Simulation summary

With HSE, we obtain for S substituting for O (1-fold site) in BaTiV2O8 (P-3m1) (1 in 24) a calculated maximum gap around the Fermi energy of 2.964 eV and a calculated highest occupied to lowest unoccupied eigenvalue gap of 2.964 eV.
Calculations on Cd substituting for Hg in Cu2HgSiSeTe3 (Cm) (1 in 4) with HSE yield a calculated maximum gap around the Fermi energy of 0.812 eV and a calculated highest occupied to lowest unoccupied eigenvalue gap of 0.812 eV.
Calculations on the uranium palladium sulfide UPd2S4 (C2/c) with TPSSh (remark: doubtful) yield a calculated maximum gap around the Fermi energy of 0.957 eV and a calculated highest occupied to lowest unoccupied eigenvalue gap of 0.957 eV.
Calculations on a Se-for-S substitution (SeS) (3-fold site) in stibnite Sb2S3 (Pnma) (1 of 24 replaced) with HSE06+D3(BJ) yield a calculated maximum gap around the Fermi energy of 1.797 eV and a calculated highest occupied to lowest unoccupied eigenvalue gap of 1.797 eV. In the lab, undoped Sb2S3 (orthorhombic, Pnma) shows a band gap of 1.7 eV (300 K).